Calculated properties

Ni2Ga2Si in P-3m1
functional: SCAN+rVV10
density of states within about 0.2 eV of the Fermi level: 0.224 states/eV per atom

ordered Mg0.25Cd0.5Zn0.25S in R3m, #160
functional: HSE03
lowest optical phonon at the zone centre (negative if imaginary): 37.24 cm⁻¹

AuIO2Sr2 in R-3m, #166
functional: vdW-DF2
remark: doubtful
hole mass (harmonic mean over directions): 7.004 m_e

LiAgAl2Te4 in I-4
functional: r²SCAN
density: 4.639 g/cm³
mean distance to the nearest neighbour: 2.669 Å
lattice constant a: 6.376 Å
lattice constant c: 11.96 Å
mean distance from the Al site to its 4 nearest neighbours: 2.631 Å